crystal, space group, case, theory, remark, ΔE_sub [eV]
Ga1 In2 N6 Sc3, Pm, "Zr_Sc (site 3 of 3), sublattice concentration 1/12", r²SCAN+rVV10, doubtful, 0.8
Sr3V2O8, R-3m, "Na substituting for V, 1 in 4", GGA-PBEsol, doubtful: two programs disagree under PBEsol, 12.7
As1 Hf4 Ir1, P4/mcc, "P_As, sublattice concentration 1/4", GGA-PBEsol, -, -0.5
L12 Fe3Ga, -, "Fe-site vanadium, sublattice concentration 1/24", PET-OMat-S (machine-learned potential), -, 0.1
Fe4 Hf1 Pt1, F-43m, "Ti_Hf, sublattice concentration 1/4", r²SCAN, doubtful, 0.3
Ba1 La2 Te4, Cmcm, "Bi_Te (next to 2 Ba and 2 La), sublattice concentration 1/16", r²SCAN+D3(BJ)-ATM, doubtful: it includes the strain energy of another functional's geometry, 2.6
Ge3 Si5 Sn4, Pm, "Mg_Sn (next to 2 Si and 2 Sn), sublattice concentration 1/8", mBEEF, doubtful: it includes the strain energy of another functional's geometry, 0.6
Bi2 Pd9 Pt1, P4/mmm, "Ni_Pd (site 2 of 4), sublattice concentration 1/18", BEEF-vdW, doubtful: it includes the strain energy of another functional's geometry, 0.7
Cu7 Ge1, Fm-3m, "Bi_Ge, sublattice concentration 1/4", MS1, doubtful: it includes the strain energy of another functional's geometry, 1.8
Co3 Cr1 Mg2 S8, R-3m, "Sn_Co, sublattice concentration 1/6", r²SCAN+rVV10, not the ground state, 0.2
Bi1 Ni2 Sc4 Zr1, Fmmm, "Sn_Bi, sublattice concentration 1/4", HSE, -, 0.1
C11b Ti2Pd, -, "Hf_Ti, sublattice concentration 1/18", rev-vdW-DF2, doubtful: it includes the strain energy of another functional's geometry, 0.0
ordered Sn1.5Ge0.5SiN4, R3m, "P_N (next to 2 Si and 2 Sn), sublattice concentration 1/16", r²SCAN+rVV10, -, 2.8
Ag3 Au2 In2, C2/m, "Pd_Ag (next to 5 Ag, 4 Au and 3 In), sublattice concentration 1/12", DFT-LDA, doubtful: it includes the strain energy of another functional's geometry, -0.5
WZ GaAs, -, "Hg_Ga, sublattice concentration 1/18", GGA-PBEsol, -, 1.4
Ca1 Cu3 O4, Cmmm, "Sb_Ca, sublattice concentration 1/4", PET-OMat-S (machine-learned potential), -, 4.3
rhombohedral CaC6, -, "La_Ca, sublattice concentration 1/8", MS-B86bl, doubtful: it includes the strain energy of another functional's geometry, -0.6
Ca1 Pt3 Sc2, P4/mmm, "Ni_Pt (14-fold site), sublattice concentration 1/12", r²SCAN, -, 1.7
ordered Sn0.5Ge0.5Bi2Te4, -, "Pb_Bi (site 2 of 2) in a sheet, sublattice concentration 1/8", PET-MAD-S 1.6+D3(BJ) (machine-learned potential), -, -0.4
ordered Mg0.375Cd0.25Zn0.375S, Pm, "In_Mg (site 3 of 3), sublattice concentration 1/6", DFT-LDA, doubtful: it includes the strain energy of another functional's geometry, 2.9
C1 Y3, Immm, "Zr_Y (site 1 of 2), sublattice concentration 1/27", r²SCAN, -, -0.1
ordered inverse spinel Zn2TiO4, -, "Pt_Zn (6-fold site), sublattice concentration 1/8", MACE-MPA-0 (machine-learned potential), -, 3.9
Al1 C3 Y3, Pmma, "Ga_Al, sublattice concentration 1/4", SOGGA, doubtful: it includes the strain energy of another functional's geometry, -0.2
Cd3 Mg3 Se2 Te4, P3m1, "In_Mg (site 2 of 3), sublattice concentration 1/9", r²SCAN, -, 2.3
β′-Mg9Si5, -, "Mn_Mg (4-fold site), sublattice concentration 1/18", GGA-PBEsol, -, 0.7
Cu2CdGeTe4, I-42m, "Au substituting for Cu, 1 in 8", AM05, doubtful: it includes the strain energy of another functional's geometry, 0.2
Mo2C, P-31m, "Mg substituting for Mo, 1 in 18", r²SCAN, -, 0.3
rhombohedral LaCoO3, -, "Y_La, sublattice concentration 1/8", PET-MAD-S 1.6 (machine-learned potential), -, 0.1
Sc3HfAl8, R3m, "Y substituting for Sc (next to 12 Al, 1 Hf and 3 Sc), 1 in 12", SevenNet-l3i5 (machine-learned potential), -, 0.0
Au2Zn2In, I4/mmm, "Pb substituting for In, 1 in 5", WC, doubtful: it includes the strain energy of another functional's geometry, 0.1
Ni3 Ru1 Si4 Y2, P-4m2, "Ag_Ni (4-fold site), sublattice concentration 1/12", HSE, -, 1.6
D019 WCo3, -, "Co-site vanadium, sublattice concentration 1/18", GGA-PBEsol, -, 0.8